First-principles data

formula & space group & system & method & remark & result \\
\hline
wurtzite AlN & P63mc & Be on Al's site, with the pure elements as reservoirs & r2SCAN with HSE06 band edges & not checked against measurements & formation energy with the Fermi level at midgap 1.79 eV; preferred defect charge q with the electron chemical potential at mid-gap -1 e \\
HfZrO4 & Cmmm & Er on Zr's site, with the pure elements as reservoirs & rev-vdW-DF2 with HSE06 band edges & the guest's 4f shell is frozen; not checked against measurements & formation energy with the Fermi level at midgap 0.79 eV; preferred defect charge q with the electron chemical potential at mid-gap -1 e \\
beta-Ga2O3 & C2/m & Ba on Ga's site, on the 4i site with 4 O neighbours at a mean 1.85 Å, with the pure elements as reservoirs & HSE06 & not checked against measurements & formation energy with the Fermi level at midgap 3.38 eV; preferred defect charge q with the electron chemical potential at mid-gap -1 e; defect formation energy of the +2 charge state for EF at the valence band edge 0.53 eV; defect formation energy of the -1 charge state for EF at the valence band edge 5.49 eV \\
zinc-blende GaSb & - & Te at the Sb position (TeSb), atoms exchanged with reservoirs of the pure elements & rev-vdW-DF2 with HSE06 band edges & an unsure finite-size correction; not checked against measurements & formation energy with the Fermi level at midgap 0.08 eV; preferred defect charge q with the electron chemical potential at mid-gap 1 e \\
beta-Si3N4 & P63/m, no. 176 & Na at the Si position (NaSi), atoms exchanged with reservoirs of the pure elements & rev-vdW-DF2 with HSE06 band edges & not converged with the cell's size; an unsure finite-size correction; not checked against measurements & formation energy with the Fermi level at midgap 6.01 eV; preferred defect charge q with the electron chemical potential at mid-gap -3 e \\
sphalerite ZnTe & - & Ge at the Zn position (GeZn), atoms exchanged with reservoirs of the pure elements & rev-vdW-DF2 with HSE06 band edges & not checked against measurements & formation energy with the Fermi level at midgap 1.74 eV; preferred defect charge q with the electron chemical potential at mid-gap 0.00 e \\
α-quartz SiO2 & P3221 & interstitial Zn, with the pure elements as reservoirs & HSE06 & a lower state may be missing; not checked against measurements & formation energy with the Fermi level at midgap 2.67 eV; preferred defect charge q with the electron chemical potential at mid-gap 2 e; defect formation energy of the +2 charge state for EF at the valence band edge -5.14 eV; defect formation energy of the +1 charge state for EF at the valence band edge -0.46 eV; defect formation energy of the 0 charge state for EF at the valence band edge 4.31 eV; defect formation energy of the -2 charge state for EF at the valence band edge 18.22 eV \\
hexagonal InN & - & As at the In position (AsIn), atoms exchanged with reservoirs of the pure elements & r2SCAN with HSE06 band edges & an unsure finite-size correction; not checked against measurements & formation energy with the Fermi level at midgap -0.93 eV; preferred defect charge q with the electron chemical potential at mid-gap 2 e \\